Crystal; Space group; Case; Functional; Remark; Net spin moment of the cell [μB]; Largest spin moment on one atom [μB]
ilmenite-type ZnSnO3; #148; Au replacing Sn (Au_Sn), on 1 of 8 sublattice sites; BEEF-vdW; -; 0.999; 0.334
BaPbOsO6; #149; neutral interstitial Ba (Ba_i), 27-atom host supercell; DFT (r2SCAN); -; 1.999; 0.503
Al5NP4; #82; neutral Al monovacancy (V_Al) (next to 1 N), 30-atom host supercell; LAK; -; 1; 0.244
kieserite-type H2MnSeO5; -; Cu replacing Mn (Cu_Mn), on 1 of 4 sublattice sites; r2SCAN+rVV10; not the ground state; 16; 4.362
MgVO3; #63; Sc replacing vanadium (Sc_V), on 1 of 8 sublattice sites; PBEsol+U; -; 5.999; 1.052
Mg4Zn4S7Se; Pm; neutral Zn vacancy (site 4 of 4), 32-atom cell; r2SCAN+D4; -; 2; 0.487
Mg3Y2Si3N8; Pm; neutral Y interstitial, 32-atom cell; r2SCAN+D3(BJ); -; 1; 0.096
Y2HfO5; #15; Nb replacing Hf (Nb_Hf), on 1 of 4 sublattice sites; r2SCAN+D3(BJ); -; 1; 0.519